r²SCAN predicts that TcTaTi (space group P3m1) has a net magnetization of 0.0 Bohr magnetons per atom. r²SCAN gives MgLu₂S₄ thiospinel a K0 of 70 GPa. r²SCAN gives Cr2NbN3 (space group Immm) a net magnetization of 0.8 Bohr magnetons per atom. r²SCAN+rVV10 gives Ni₃Sr₂O₈ (space group C2/m) a formation energy of -1.7 eV per atom. r²SCAN+rVV10 predicts that PbCdS2 (space group R-3m) has a formation energy of -0.7 eV per atom. r²SCAN+rVV10 predicts that RbPbCl₃ (rubidium lead trichloride) (space group Pnma) has a calculated density of 4.09 g/cm³, a decomposition energy (negative if stable) of 27 meV/atom and an energy of cohesion of 3.37 eV per atom. HSE gives Ba₁₁Sb₄Se₅ (space group C2/m) a computed band gap of 0.7 eV. HSE predicts that Sn₂KCl₅ (space group I4/mcm) has a computed band gap of 3.7 eV. derived from the RPA on formation and cohesion (on PBEsol's orbitals) gives SrSiN₂ (space group I4̄2d) a ΔEf per N atom (RPA) of -2.43 eV. PBEsol against the same mixture gives CrBe₂SrN₄ (space group P31c) (compare: mixture) a PBEsol energy relative to the mixture of competing phases of 53 meV/atom. r²SCAN predicts that InAcSrO₄ (space group C2/m) has a formation energy of -2.8 eV per atom. r²SCAN+D3 gives RbSb₄F₁₃ (space group I4/m) a net magnetization of 0.0 Bohr magnetons per atom.